## reaction Ir(MeCp)(cod)* → Ir(cod)* + (MeCp)* on Ir(111) precovered with 3.7 NH per nm², 1.61 nm² cell, cod: 1,5-cyclooctadiene
r²SCAN+rVV10//rev-vdW-DF2 results
remark: the same calculation in rev-vdW-DF2 missed its lab check on clean surfaces' barriers; the layer has a lower arrangement that the search missed; the barrier may be too high, as the path starts above the reactants' lowest state; the search may have missed a lower arrangement of the layer; the saddle is mainly another motion than the bond's breaking
activation energy (Ea) relative to the adsorbed reactant state: 1.49 eV
ETS relative to the gas-phase reactant: 0.17 eV

## the reaction Ru(cymene)(chd)* → Ru(cyclo[CH2CHCHCHCHCH])(cymene)* + H* on Ru(10-15) precovered with 5.9 CO per nm², 1.69 nm² cell, chd: 1,3-cyclohexadiene, cymene: p-cymene
RPBE//rev-vdW-DF2 results
remark: an adsorbate's ring lies on the surface, and has nearly left its metal; the barrier may be too high, as the path starts above the reactants' lowest state; the reactant is unbound in this method, so this means little
activation energy (Ea) relative to the adsorbed reactant state: 0.55 eV